Compound, Symmetry, Case, Functional, Mean NN distance [Å], Extent of the slab's atomic coordinates along the surface normal [Å], Minimum atomic pair distance r_min [Å]
LiTl, Pm-3m, "(110) surface, 7.2 Å film", r2SCAN, 2.967, 5.015, 2.942